Calculated properties

| crystal | space group | system | functional | surface energy γ [J/m2] | experiment |
|---|---|---|---|---|---|
| Bi2(SO4)3 (bismuth sulfate) | R-3 | (01-12) facet, outermost layer O, subsurface O, O, O and 2 S | r2SCAN | 0.2 | - |
| AuSb2F12 | P-1 | (101) facet, outermost layer 2 F, subsurface F | r2SCAN+rVV10 | 0.2 | - |
| V3Se4 | C2/m | (20-1) facet, outermost layer Se, subsurface VSe | r2SCAN | 0.4 | - |
| Y4CN | Imma | (011) facet, outermost layer half a layer of C, subsurface 3 Y | r2SCAN | 1.5 | - |
| Ba3LaIr2O9 | C2/c | (110) surface, ending in Ba2O (out of Ba2Ir2O) over O, half a plane of O, 2 Ir (out of Ba2Ir2O) and 2 O | r2SCAN | 1.2 | - |
| TbCo2B2 | I4/mmm | (103) surface, ending in Co over TbB2 | r2SCAN | 2.2 | - |
| ZrSnF6 | P2/c | (011) surface, ending in F (out of ZrF) over F, F, Zr (out of ZrF) and SnF | r2SCAN+rVV10 | 0.4 | - |
| Nb5Cu4Si4 | I4/m | (001) surface, ending in Nb5Cu4Si4 over Nb5Cu4Si4 | r2SCAN | 2.6 | - |
| Ag3BiSe4 | C2/m | (42-1) facet, outermost layer Se, subsurface Ag3BiSe2 | r2SCAN | 0.3 | - |
| dittmarite-type KMgPO4·H2O | - | (110) facet, outermost layer H, subsurface O and O | r2SCAN | 0.5 | - |
| Y6PdTe2 | Pnma | (101) facet, outermost layer Y, subsurface Y and Y | r2SCAN+rVV10 | 1.1 | - |
| BaRh2Ge4S6 | Pbca | (010) facet, outermost layer half a layer of Ba, subsurface S | r2SCAN | 0.7 | - |
| CuFe2InSe4 | I-42m | (001) surface, ending in half a plane of Fe over 2 Se | r2SCAN | 0.6 | - |
| NbCoRuZn | F-43m | (110) facet, outermost layer NbCoRuZn, subsurface NbCoRuZn | r2SCAN | 2.4 | - |
| rock-salt CaO | Fm-3m | (100) surface, ending in CaO over CaO | r2SCAN | 0.8 | CaO (Fm-3m): mean surface energy = 1.31 J/m² (heat of solution) |
| SrGa2O4 (strontium gallate) | P21/c | (010) facet, outermost layer O, subsurface 2 O | r2SCAN | 1.3 | - |
| Ga3AlP4 | I-42m | (001) surface, ending in half a plane of Ga over 2 P | r2SCAN | 1.2 | - |
| Zr5Ge3N | P63/mcm | (11-22) surface, ending in Ge over 2 Zr | r2SCAN | 1.8 | - |
| NbAu | Cmme | (110) facet, outermost layer half a layer of NbAu, subsurface NbAu | r2SCAN | 1.8 | - |
| CaPt2Al2 | I4/mmm | (101) facet, outermost layer half a layer of Ca, subsurface Al | r2SCAN | 1.3 | - |
| PtGeSeS2 | C2/m | (100) facet, outermost layer S, subsurface PtS | r2SCAN+rVV10 | 0.2 | - |
| Mg3Pd4Ga | I4/mmm | (001) facet, outermost layer half a layer of MgGa, subsurface 2 Pd | r2SCAN | 1.5 | - |
| columbite-type magnesium niobate | - | (100) facet, outermost layer half a layer of Mg, subsurface O | r2SCAN | 1.4 | - |
| AlB2-type NbB2 | P6/mmm | (10-11) surface, ending in B over Nb | r2SCAN | 1.8 | - |